First-principles data

stepped Si(001)-(2×1) with rebonded SB steps, H-terminated except at the reaction site, reaction Si3H8(g) → SiH(SiH3)2* + H* (dissociative adsorption) at the two atoms of the upper terrace's last dimer (bare Si and bare Si), cell cross-section 4.73 nm² parallel to the surface by transition-state theory on r2SCAN+rVV10 (remark: this method missed its lab check on barriers) -> log10 k (s⁻¹) for barrier crossing from the adsorbed state, 800 °C 11.3, log10 k (s⁻¹) for barrier crossing from the adsorbed state, 1000 °C 11.5
otherwise H-covered Si(111), reaction Cl* + H* → HCl(g) (recombinative desorption) at two neighbouring top atoms (Si-Cl and Ge-H), 1.15 nm² cell by transition-state theory on RPBE//r2SCAN+rVV10 (remark: r2SCAN+rVV10 missed its lab check on barriers; a state with two lone dangling bonds may have a lower, spin-polarized form; the products lie above the transition state; the saddle may be that of another motion) -> log10 of the rate constant in s⁻¹ at 400 °C -3.7, log10 of the rate constant in s⁻¹ at 600 °C 0.5, log10 of the rate constant in s⁻¹ at 800 °C 3.1, log10 of the rate constant in s⁻¹ at 1000 °C 4.9
OH-terminated α-cristobalite SiO2(101), 4.9 single SiOH/nm², reaction O-VOCl2* + H2O → O-VOCl(OH)* + HCl (co-reactant's ligand exchange; following O-H* + VOCl3 → O-VOCl2* + HCl; the grafted V is bonded to one O of the surface), cell cross-section 1.63 nm² parallel to the surface by transition-state theory on RPBE//r2SCAN+rVV10 (remark: r2SCAN+rVV10 missed its lab check on barriers; the products lie above the transition state) -> log10 k (s⁻¹) for barrier crossing from the adsorbed state, 300 °C 2.8, log10 k (s⁻¹) for barrier crossing from the adsorbed state, 400 °C 4.0
Ge(110) with a monolayer of H (one on each outermost Ge atom), etch step (*Ge)(*GeH)2GeH + HF(g) + H2O(g) → (*Ge)(*GeH)GeHF + *GeH2 + H2O(g) (HF breaking the Ge-Ge chain bond, with H2O as the proton's relay), computational cell spanning 1.36 nm² in the surface plane by transition-state theory on rev-vdW-DF2//r2SCAN+rVV10 (remark: r2SCAN+rVV10 missed its lab check on barriers; a lower path may exist) -> log₁₀ of the surface reaction rate constant k (s⁻¹) from the adsorbed state at 25 °C -21.2, log₁₀ of the surface reaction rate constant k (s⁻¹) from the adsorbed state at 250 °C -7.7, log₁₀ of the surface reaction rate constant k (s⁻¹) from the adsorbed state at 600 °C -0.6